LaBiS3 (space group P21/m, monoclinic) by r2SCAN+rVV10 => formation energy -1.51 eV per atom
Ba3Cu3Zn8 (space group Immm, orthorhombic) by r2SCAN => formation energy -0.13 eV per atom
Sr2CoNpO6 (space group P21/c, monoclinic) by r2SCAN+U => formation energy -2.96 eV per atom
Ba2Ca4N (space group I4/mmm, tetragonal) by r2SCAN => formation energy -0.32 eV per atom
Ca3Pm2UAs6 (space group C2/m) by r2SCAN+rVV10 => formation energy -1.44 eV per atom
WMnPd6 (space group P4/mmm, tetragonal) by r2SCAN => formation energy -0.21 eV per atom
Ba2Ag2CuMgF14 (space group P-1) by r2SCAN+U => formation energy -2.60 eV per atom
Mg2TlIn (space group R-3m, rhombohedral) by r2SCAN => formation energy -0.07 eV per atom
K2Mg5Pb3 (space group I4/mmm, tetragonal) by r2SCAN => formation energy -0.23 eV per atom
C5H6Cl3GeN (space group P21/c) by r2SCAN+rVV10 => formation energy -0.34 eV per atom
Pd2Ge (space group P4/nmm) by r2SCAN => formation energy -0.47 eV per atom
Ti9Cr4Co (space group P63/mmc) by r2SCAN => formation energy 0.01 eV per atom